DFT results

Calculations on one V atom on a free-standing pristine HfSe2 monolayer with the octahedral 1T structure with HSE06+rVV10 on r²SCAN+rVV10 geometries (remark: the same calculation in r2SCAN+rVV10 missed its lab check; may not be converged) yield a binding energy (at its deepest site, against the free atom, positive if bound) of 2.70 eV and an energy relative to the free atom (at the transition state for passing through) of -0.32 eV.

Calculations on one In atom on a free-standing pristine TiS2 monolayer with the octahedral 1T structure with RPBE on r²SCAN+rVV10 geometries (remark: the same calculation in r2SCAN+rVV10 missed its lab check) yield a binding energy (at its deepest site, against the free atom, positive if bound) of 2.38 eV and an energy relative to the free atom (at the transition state for passing through) of 2.09 eV.

Calculations on the Rh-O pair (Rh on Cu's site and interstitial O) in copper (Cu) [Fm-3m] (108-site supercell, pair separation 2.06 Å, 4 common host neighbors, O coordinated by 5 Cu) with RPBE on rescaled r²SCAN geometries (remark: not checked against measurements) yield a binding energy (positive if they attract) of -0.231 eV.

With RPBE on r²SCAN+rVV10 geometries, we obtain for one Cr atom on free-standing monolayer 1H-WSe2 with a vacancy of one W and three of its Se neighbours (cut from the upper face) (remark: the same calculation in r2SCAN+rVV10 missed its lab check) a binding energy (at its deepest site, against the free atom, positive if bound) of 4.02 eV, an energy relative to the free atom (at the transition state for passing through) of -3.85 eV, an energy relative to an adatom on the pristine sheet (at its deepest site) of -3.62 eV and an energy relative to an adatom on the pristine sheet (at the transition state for passing through) of -3.45 eV.